First-principles data

Crystal  Symmetry  System  Theory  Remark  Result
orthorhombic CuC4N3  #46  -  PET-OMat-S+D3(BJ) (machine-learned potential)  without LO-TO splitting  top zone-centre optical mode 2286 cm⁻¹
PbSnSSe  R-3m  -  HSE06  -  atomic volume 26.9 Å³/atom
cubic SrCa3Ag  #221  -  PET-OMAD-S (machine-learned potential)  -  arithmetic mean of the Voigt and Reuss shear moduli 10.08 GPa; E_Hill 26.36 GPa; C11 46.24 GPa; C12 11.05 GPa; C44 6.82 GPa; Hill-averaged Poisson ratio 0.307
Y2HfTi3Ir4  C222  -1.6% uniaxial strain along [100]  r²SCAN  -  cell length a 5.959 Å; b 10.87 Å; lattice parameter c 6.088 Å; theoretical density 10.69 g/cm3; mean NN distance 2.679 Å; minimum distance from Hf to its nearest neighbors 2.611 Å
rhombohedral BaSrF2  #166  -1.5% (0001) biaxial strain  PET-MAD-S 1.6 (machine-learned potential)  -  E_strain 2.844 meV atom⁻¹; average in-plane stress (σ_xx + σ_yy)/2 (tensile > 0) -1.081 GPa
cubic HfIrCo4  #216  -  HSE06  -  magnetization M 1.30 μ_B/atom
monoclinic ScAgSSe  #8  -2% (010) biaxial strain  MACE-MPA-0 (machine-learned potential)  -  atomic volume 20.6 Å³/atom
hexagonal ScP2  #191  -  PET-OMAD-S (machine-learned potential)  -  lowest optical phonon frequency at Γ (imaginary shown as negative) 105.0 cm⁻¹